{"compound": "cadmium oxide (101̄0)", "space_group": "P6₃/m", "system": "d_slab = 4.9 Å", "method": "DFT (r2SCAN)", "surface energy [J/m²]": 1.00, "experimental value": "CdO (Fm-3m): mean surface energy 0.5 J/m² (rough surface enthalpy from heat of dissolution of powder, heat of solution calorimetry)"}
{"compound": "Po₂Bi₂S", "space_group": "R3̄m", "system": "2D slab, 1-layer", "method": "PET-MAD-S 1.6+D3(BJ) (machine-learned potential)", "formation energy [eV per atom]": -0.20}
{"compound": "In₃GaAl₃N₇", "space_group": "Cm", "method": "DFT (r2SCAN)", "lattice constant a [Å]": 14.40, "lattice constant b [Å]": 3.277, "lattice constant c [Å]": 8.033}
{"compound": "ZrSb", "space_group": "Cmcm", "system": "(010) surface, 15.6 Å film", "method": "mTASK", "computed band gap [eV]": 0.00}
{"compound": "HfFeCoGa", "space_group": "F4̄3m", "system": "Ni substituting for Co, sublattice concentration 1/8", "method": "mBEEF", "density of states within about 0.4 eV of the Fermi level [states/eV per atom]": 0.466}
{"compound": "Ba₂LaRuO₆", "space_group": "R3̄", "system": "Pt substituting for Ru, sublattice concentration 1/4", "method": "DFT-PBEsol", "remark": "not the ground state", "net spin moment of the cell [μB]": 8, "largest spin moment on one atom [μB]": 1.486}
{"compound": "LaPd2Ga", "space_group": "P63/mmc", "method": "PET-MAD-S 1.6 (machine-learned potential)", "formation energy [eV per atom]": -0.90}
{"compound": "V₃Ni₄Si₄", "space_group": "Immm", "system": "neutral Ni vacancy, 33 atoms per supercell, pure elements as reference", "method": "DFT (r2SCAN)", "remark": "doubtful: it includes the strain energy of another functional's geometry", "formation energy [eV]": 1.40}
{"compound": "TaW₂Mo₂", "space_group": "R3̄m", "system": "vanadium substituting for W, sublattice concentration 1/14", "method": "DFT-PBEsol", "substitution energy [eV]": -0.18}
{"compound": "MnNiF₆ (112̄0)", "space_group": "R3̄", "system": "d_slab = 12.4 Å", "method": "r²SCAN+rVV10", "electron affinity [eV]": 8.17}
{"compound": "ordered CdS₀.₅Se₀.₅ (110)", "space_group": "I4̄2d", "system": "d_slab = 4.2 Å", "method": "hybrid DFT (HSE06)", "surface energy [J/m²]": 0.28}
{"compound": "Hg₃As₂Cl₂", "space_group": "P1̄", "system": "Br substituting for Cl, sublattice concentration 1/10", "method": "HSE06+D3(BJ)", "substitution energy [eV]": 0.10}